Simulation summary

## Nb7Ir6 [R-3m]
r2SCAN results
mean net atomic charge of Nb from Bader analysis: 1.03 e
mean net atomic charge of Ir from Bader analysis: -1.20 e

## CuRhGeS4 [Imma]
r2SCAN results
mean net atomic charge of Cu from Bader analysis: 0.59 e
mean net atomic charge of Rh from Bader analysis: 0.64 e
mean net atomic charge of Ge from Bader analysis: 1.38 e
mean net atomic charge of S from Bader analysis: -0.65 e